Computed values

Sc₃GeSe₂ (Immm, orthorhombic), +3% uniaxial strain along [100] by rSCAN => density of states within about 0.2 eV of the Fermi level 0.338 states/eV per atom, energy relative to the unstrained cell 6.728 meV/atom, uniaxial stress, positive in tension 3.538 GPa
InB2As2Sb (Imm2) by r2SCAN+rVV10 => density of states within about 0.2 eV of the Fermi level 0.226 states/eV per atom
Zr₃S₄Te₂ (P3̄m1, trigonal), +1% biaxial strain in the (0001) plane, other dimensions held by r2SCAN-L => density of states within about 0.2 eV of the Fermi level 0.189 states/eV per atom
L21 TiCu₂Al by vdW-DF3-opt2 => density of states within about 0.2 eV of the Fermi level 0.434 states/eV per atom, mean Fermi velocity 4.840 10⁵ m/s
Hf₂AlO (P6₃/mmc, hexagonal) by DFT (PBEsol) => density of states within about 0.2 eV of the Fermi level 0.540 states/eV per atom, shear modulus (Hill average) 89.07 GPa, Young's modulus (Hill average) 225.4 GPa, elastic constant C11 274.9 GPa, elastic constant C12 78.71 GPa, elastic constant C13 123.9 GPa
Nb₂Pb (I4/mmm, tetragonal) by DFT (PBEsol) => density of states within about 0.2 eV of the Fermi level 0.470 states/eV per atom, mean Fermi velocity 4.508 10⁵ m/s, shear modulus (Hill average) 78.29 GPa, Young's modulus (Hill average) 200.6 GPa, elastic constant C11 239.2 GPa, elastic constant C12 121.7 GPa
SnS₃ (P4/mmm, tetragonal) by DFT-LDA (remark: doubtful) => density of states within about 0.2 eV of the Fermi level 0.574 states/eV per atom, mean Fermi velocity 8.128 10⁵ m/s
ReB2-type RuB₂ by DFT-LDA => density of states within about 0.2 eV of the Fermi level 0.354 states/eV per atom
Ba₃MgO (Pm3̄m, cubic), +2% biaxial strain in the (001) plane, other dimensions held by HSE06 hybrid DFT => density of states within about 0.2 eV of the Fermi level 0.792 states/eV per atom, energy relative to the unstrained cell 4.424 meV/atom, mean in-plane stress, positive in tension 0.936 GPa
PtCuPSe₂ (Cmc2₁, orthorhombic), on the lattice of PtCuPS2 by r2SCAN meta-GGA => density of states within about 0.2 eV of the Fermi level 0.064 states/eV per atom
Ta₃In (P4/mmm, tetragonal) by DFT-LDA => density of states within about 0.2 eV of the Fermi level 0.535 states/eV per atom, mean Fermi velocity 3.727 10⁵ m/s
SrNbIr2Al (I-4m2) by r2SCAN meta-GGA => density of states within about 0.2 eV of the Fermi level 0.912 states/eV per atom, Drude plasma energy (mean over directions) 3.190 eV, Drude plasma energy (in the basal plane) 3.251 eV, Drude plasma energy (along c) 3.063 eV, resistivity times mean free path, ρλ (mean over directions) 16.71 10⁻¹⁶ Ω m², resistivity times mean free path, ρλ (in the basal plane) 16.40 10⁻¹⁶ Ω m²
La₂NiGa (Amm2, orthorhombic), on the lattice of La2PtGa by vdW-DF-cx => density of states within about 0.2 eV of the Fermi level 1.332 states/eV per atom, mean Fermi velocity 1.878 10⁵ m/s
Ag₂TlGaO₄ (P3̄m1, trigonal) by r2SCAN meta-GGA => density of states within about 0.2 eV of the Fermi level 0.173 states/eV per atom
MoP (Cmcm, orthorhombic) by AM05 => density of states within about 0.2 eV of the Fermi level 0.590 states/eV per atom, mean Fermi velocity 5.078 10⁵ m/s
PdAuAgSn₂ (P3m1, trigonal) by r2SCAN+SOC => density of states within about 0.2 eV of the Fermi level 0.305 states/eV per atom